Calculated properties

crystal; system; functional; remark; isotropic hyperfine coupling a_iso(¹H) [MHz]; A_min(¹H) (hyperfine principal value of smallest magnitude) [MHz]; intermediate-magnitude principal value of the ¹H hyperfine tensor [MHz]; largest-magnitude principal value of the ¹H hyperfine tensor [MHz]
a-In-Zn-O (cation ratio In:Zn = 1:3); "H atom (neighbours Zn at 1.62 Å (which has 3 O), In at 1.97 Å (6 O); nearest O at 2.52 and 2.67 Å) at an O vacancy holding one H (charge 0; as H on metal; the missing O was bonded to 2 In and 2 Zn; nearest metals In at 2.0 Å, Zn at 2.1 Å, Zn at 2.3 Å, In at 2.6 Å and Zn at 2.7 Å)"; HSE06 on r²SCAN geometries; "not checked against measurements; a learned potential made the glass; it may ionize in a larger cell; this form is never the stable one in HSE06"; 11; 10.0; 10.5; 12.5